{"formula": "bare rutile SnO2(110)", "case": "ordered monolayer of the carboxylic acid C3H6O2 (R-COOH → RCOO* + H*, R = ethyl, H* on a surface anion)", "xc": "BEEF-vdW on rev-vdW-DF2 geometries", "remark": "not checked against measurements; sensitive to the slab's thickness; a small difference, which magnifies errors", "reaction energy ΔEr per molecule inserted into the monolayer (from 2.33 to 3.11 molecules/nm², negative if downhill) [eV]": -1.5}
{"formula": "amorphous oxide of Ga and Zn in the atomic ratio 1:1", "case": "Zn atom (bonded to 5 O; to 4 O without the defect; 3.19 Å from the defect) at interstitial H (charge -1; as a hydroxyl; nearest metals Ga at 2.5 Å, Zn at 2.6 Å, Zn at 2.8 Å, Zn at 2.8 Å and Ga at 3.1 Å)", "xc": "HSE06 on r²SCAN geometries", "remark": "such values missed their lab check; a learned potential made the glass; metals trap two of the electrons; includes a lasting rearrangement of the glass", "⁶⁷Zn quadrupole coupling constant (C_Q) [MHz]": 23.9}
{"formula": "rearranged form of amorphous InGaZnO4 with OH, then modified (added HF: 6.9 per nm²)", "case": "recoil ejection of GaF2 from the surface, kick along the outward normal to the group GaF2 as a whole, which has 2 Ga-O bonds to the surface and whose Ga lies 1.08 Å below the highest atom, 1.16 nm² cell at 0 K", "xc": "r²SCAN molecular dynamics", "remark": "not checked against measurements; a learned potential made the glass; the threshold for a recoil of one of its atoms alone could be quite different", "min. recoil energy required for ejection [eV]": 11.5, "recoil threshold in units of the frozen-atom removal energy": 1.65}
{"formula": "slab of orthorhombic Hf0.5Zr0.5O2 between the (001) faces of two tungsten electrodes", "case": "W atom (bonded to 8 W at 2.51 to 3.32 Å and 2 Hf at 3.04 to 3.53 Å; 2.0 Å from the defect's centre; in the electrode's outer plane that the polarization points towards) at an O vacancy (2.0 Å into the orthorhombic Hf0.5Zr0.5O2 from the electrode's outer plane that the polarization points towards) in a stack", "xc": "r²SCAN", "remark": "one small model of the interface", "ground-state net Bader charge on the tungsten atom [e]": -0.38}
{"formula": "a-In–Ga–Zn–O with cation ratio In:Ga:Zn = 1:4:1", "case": "Ga atom (bonded to 5 O; 3.39 Å from the defect) at an O vacancy (charge +2; the missing O was bonded to 2 Ga and 1 Zn; nearest metals Ga at 2.1 Å, Ga at 2.4 Å, Ga at 2.8 Å, Ga at 3.0 Å and Zn at 3.2 Å)", "xc": "r²SCAN", "remark": "not checked against measurements; a learned potential made the glass; without the cell's charged background, about 0.2 eV higher per unit of positive charge; with the core hole its sign may differ", "initial-state contribution to the Ga 1s binding energy shift from the average over Ga atoms in the defect-free film [eV]": 0.15, "initial-state chemical shift of the Ga 1s XPS binding energy from the same atom's defect-free value [eV]": 0.10}
{"formula": "Co-for-Ti substitution at the (113) twin boundary of C54-TiSi2", "case": "2.79 solute atoms per nm², with a the shortest axis and c the longest", "xc": "PBEsol + Landauer transport", "remark": "the same calculation in r2SCAN missed its lab check on pure metals' clean boundaries; the solute changed the boundary's structure; may not be converged", "change in specific resistance relative to the clean grain boundary [fΩ m²]": 0.24, "specific resistance [fΩ m²]": 1.90, "average reflection probability R [%]": 53.2, "Landauer conductance per unit cross-sectional area [×10¹⁵ S/m²]": 0.2804}
{"formula": "wurtzite GaN with Cr on 4.17% of the cation sites", "case": "stress-free, one quasi-random Ga46Cr2N48 cell", "xc": "r²SCAN", "remark": "not checked against measurements; the gap is narrow, which makes responses unsure", "piezoelectric coupling coefficient kt^2 [%]": 1.7}
{"formula": "the reaction SiH3N(CH3)2* → N(CH3)2* + SiH3* on Si-terminated Mo3Si(110) precovered with 8.9 Cl per nm²", "case": "1.35 nm² cell", "xc": "r²SCAN+rVV10//rev-vdW-DF2", "remark": "the same calculation in rev-vdW-DF2 missed its lab check on clean surfaces' barriers; the surface itself rearranges; the layer rearranges into a higher form than its reference, and a lower one may exist; it binds differently on the clean surface", "change in apparent activation energy relative to the clean surface, both measured from the gas phase [eV]": 3.51}
{"formula": "O_i near the a-HfO2/a-InGa3Zn2O8 interface", "case": "6.3 Å into the amorphous InGa3Zn2O8 from interface 1, bonded to 1 Ga + 1 O at charge +1, bonded to 1 Ga + 1 In + 2 Zn at charge -2", "xc": "TASK", "remark": "one site in one model; a metastable level in HSE06; includes a wider rearrangement of the stack; the defect moves or rebonds away from this site; not converged with the cell's size; its depth differs with its charge; the same calculation in HSE06 missed its lab check", "(0/-1) charge transition level above the VBM of amorphous InGa3Zn2O8 [eV]": 1.46}
{"formula": "bare hex-La2O3(0001)", "case": "ordered monolayer of the amine C6H7N (R-NH2 → RNH2*, R = phenyl), 2-molecule cell, 4.99 molecules/nm²", "xc": "BEEF-vdW on rev-vdW-DF2 geometries", "remark": "not checked against measurements", "SAM formation energy per molecule vs the unfunctionalized surface and gas-phase precursor (negative if exothermic) [eV]": -0.45}
{"formula": "CH3CH2O adsorbed on the Rh(111) surface with 1.9 preadsorbed Cp ligands per nm²", "case": "periodic surface cell of 1.57 square nanometres", "xc": "RPBE//rev-vdW-DF2", "remark": "the same calculation in rev-vdW-DF2 missed its lab check on clean surfaces; the clean surface's cell may differ in width", "E_ads − E_ads(clean surface), positive if weaker [eV]": 0.26}
{"formula": "Al(CH3CH(CH2)CH3)2* + CuCl* → Al(CH3CH(CH2)CH3)2Cl* + Cu* on the Al/Cu-terminated (101) surface of θ-CuAl2", "xc": "harmonic transition-state theory on rev-vdW-DF2", "remark": "this method missed its lab check on barriers; the saddle is only one stage's, and another may be higher; DFT didn't follow the whole path", "log10 of the forward rate coefficient in s⁻¹ per surface site at 200 °C, for unit coverages of the reactants": 11.4, "log10 of the forward rate coefficient in s⁻¹ per surface site at 300 °C, for unit coverages of the reactants": 11.4, "log10 of the forward rate coefficient in s⁻¹ per surface site at 400 °C, for unit coverages of the reactants": 11.5, "log10(k_rev/s⁻¹) at 300 °C, per site at unit coverages": 10.3}
{"formula": "amorphous oxide of In and Zn in the atomic ratio 1:5", "case": "O atom (neighbours Zn at 1.89 Å (which has 3 O), Zn at 1.94 Å (4 O), Zn at 1.98 Å (4 O), Zn at 2.00 Å (4 O); 3.04 Å from the defect) at an O vacancy (charge +2; the missing O was bonded to 1 In and 3 Zn; nearest metals Zn at 2.4 Å, Zn at 2.5 Å, Zn at 2.7 Å, Zn at 3.1 Å and In at 3.1 Å)", "xc": "LAK on r²SCAN geometries", "remark": "such values missed their lab check; a learned potential made the glass; includes a lasting rearrangement of the glass", "C_Q(¹⁷O) [MHz]": 2.90, "asymmetry parameter of the nuclear quadrupole interaction": 0.68}
{"formula": "amorphous Si2N2O with 1.7 NH2, 3.4 OH and 3.4 NH per nm²", "case": "etch step (*NH)2(*O)Si(OH) + HF(g) → (*NH)2SiF(OH) + *OH (HF breaking the Si-O back bond), at the Si that starts bonded to O at 1.62, O at 1.66, N at 1.70 and N at 1.73 Å, whose 1.66 Å bond breaks, 1.18 nm² cell", "xc": "transition-state theory on RPBE//r²SCAN+rVV10", "remark": "r2SCAN+rVV10 missed its lab check on barriers; a higher saddle may lie on the way; its edge-sharing tetrahedra may be unusually reactive; one patch of a glass that a learned potential made; one site of one small amorphous model; the surface is metastable, as it has a lower form", "log10 of the elementary-step rate per free surface site in s⁻¹ from the gas at p = 1 Torr and T = 250 °C": -10.8, "log10 of the elementary-step rate per free surface site in s⁻¹ from the gas at p = 1 Torr and T = 600 °C": -5.4, "log₁₀[k(25 °C)/s⁻¹] for reaction from the adsorbed complex": -18.9, "log₁₀[k(250 °C)/s⁻¹] for reaction from the adsorbed complex": -5.2, "log₁₀[k(600 °C)/s⁻¹] for reaction from the adsorbed complex": 2.1}
{"formula": "initially unpassivated palladium (111) surface with oxygen adsorbed to an areal density of 5.1 atoms/nm²", "case": "in-plane supercell area: 0.79 nm2", "xc": "r²SCAN+rVV10", "remark": "a rebuilt layer, which a real surface needn't reach; its electronic state is in doubt; r2SCAN+rVV10's magnetism here may be an artefact; this method missed its lab check on level shifts", "work function (WF) [eV]": 5.84, "ΔΦ relative to the unmodified surface [eV]": 0.58}
{"formula": "dissociation of adsorbed N2H4 into adsorbed NH2NH and H on CH2CHCH2-precovered Ru(0001) (2.9 CH2CHCH2 per nm²)", "case": "periodic surface cell of 1.02 square nanometres", "xc": "harmonic transition-state theory on RPBE//rev-vdW-DF2", "remark": "any barrier to entering the layer is left out", "log10 of the unblocked reaction probability per gas-surface encounter at 300 °C (no blocking by the layer)": -9.4}
{"formula": "4H-SiC", "sg": "P63mc", "case": "B on Si's site next to Cl on C's site, 4H polytype, charge +1, C1 symmetry, atom: the defect's B, with 3 C as neighbours", "xc": "HSE06 at r²SCAN's lattice", "Einstein frequency along the stiffest axis (all other atoms fixed) [1/cm]": 761}
{"formula": "the reaction SiHCH3* → SiCH3* + H* on Si/Ti-terminated Ti5Si3(0001)", "xc": "harmonic transition-state theory on rev-vdW-DF2", "remark": "this method missed its lab check on barriers; the program warned about an electronic state; the barrier may be too low, as DFT didn't follow the whole path", "log10(kf/s⁻¹) at 200 °C": 10.8, "log10(kf/s⁻¹) at 300 °C": 11.4, "log10(kf/s⁻¹) at 400 °C": 11.8, "log10(k_rev/s⁻¹) at 300 °C, per site at unit coverages": 3.9}
{"formula": "the reaction CH3CH2I* → CH3CHI* + H* on Ir(111) precovered with 1.9 (Cp) per nm²", "case": "1.61 nm² cell", "xc": "RPBE//rev-vdW-DF2", "remark": "the layer has a lower arrangement that the search missed; further bonds break past the saddle", "reverse barrier height, Eb,rev, from products at infinite separation on the surface [eV]": 0.91}
{"formula": "(2×1)-reconstructed Si(100) surface with each dimer atom capped by a single H", "case": "band of the bend of CH bonded to two C (the 5th highest in wavenumber of 9 such; 2 modes per cell) at the reacting site after the step Si-H* + SiPh(OMe)3 → Si-SiPh(OMe)2* + MeOH, slab model with a cell area of 1.2 nm²", "xc": "GGA-PBEsol", "remark": "not checked against measurements; the product may have lower forms", "infrared intensity per cell for polarization perpendicular to the surface [km/mol]": 0.0}
{"formula": "the reaction SiH3Cl* → SiH3* + Cl* on Si-terminated tetragonal MoSi2(112) precovered with 16.9 F per nm²", "case": "1.24 nm² cell", "xc": "harmonic transition-state theory on rev-vdW-DF2", "remark": "this method missed its lab check on clean surfaces' barriers; the layer has a lower arrangement that the search missed; the surface itself rearranges; may include a further rebuilding of the surface", "log10 of the unblocked reaction probability per gas-surface encounter at 300 °C (no blocking by the layer)": -26.7}
{"formula": "[Bi(C2H3O2)2(H2O)5]⁺ in aqueous solution", "case": "distorted dodecahedral, singlet, ligand bound by 3 carboxyl O; ligand, in any protonation state: acetate", "xc": "B3LYP-D4/C-PCM with no outer waters", "internuclear distance between the most positively charged H and the O bonded to it [Å]": 0.972, "zero point energy EZP [kJ/mol]": 580.9, "coordination number of Bi": 8}
{"formula": "surface step CH3N(CH)CH3* → N(CH3)2* + CH* on Al-terminated ZrAl3(110) with the D0₂₃ structure", "xc": "RPBE//rev-vdW-DF2", "remark": "not checked against measurements", "surface reaction energy ΔE, each adsorbate in its own cell [eV]": -1.35}
{"formula": "wurtzite GaN", "sg": "P63mc", "case": "complex formed by beryllium at the gallium position and manganese at the gallium position (Be_Ga–Mn_Ga), charge -1, spin 2, about Cs symmetry, nucleus: Ga with 4 N at 1.92 to 1.96 Å, 3.23 Å from the atom with the most spin, mean of 2 alike", "xc": "DD-PBE0 on HSE06 geometries", "remark": "the isotropic part lacks core polarization", "isotropic hf interaction constant a of ⁶⁹Ga [MHz]": 9.84, "⁶⁹Ga anisotropic hyperfine parameter b (A∥ = a + 2b) [MHz]": 0.68}